Formula & Case & Method & Remark & ⁶⁹Ga isotropic HFC constant [MHz] & Principal value of A(⁶⁹Ga) with the smallest magnitude [MHz] & Gallium-69 principal hyperfine parameter A of intermediate magnitude [MHz] & Largest-magnitude principal value of the ⁶⁹Ga hyperfine tensor [MHz] \\
\hline
low-density a-InGaZnO$_4$ model with ρ = 4.75 g·cm⁻³ & Ga atom (neighbours O at 1.82, 1.84 and 1.84 Å; H at 1.62 Å; nearest metal Zn at 2.71 Å; 1.62 Å from the defect) at an O vacancy holding one H (charge 0; as H on metal; the missing O was bonded to 1 In, 1 Ga and 1 Zn; nearest metals In at 1.8 Å, Zn at 2.0 Å, Ga at 2.3 Å, In at 3.7 Å and Zn at 4.1 Å) & LAK on r²SCAN geometries & not checked against measurements; a learned potential made the glass; the isotropic part lacks core polarization; this form is never the stable one in HSE06 & 591 & 557 & 558 & 659 \\